Within RPBE, the Ca monovacancy on C15 Al2Ca(100) with Ca termination (non-reconstructed surface, lowest-γ termination) (remark: not checked against measurements; this ideal face wouldn't be stable in equilibrium) is found to have an effective formation energy for the stoichiometric composition of the bulk at 300 °C, relative to that bulk of 0.08 eV.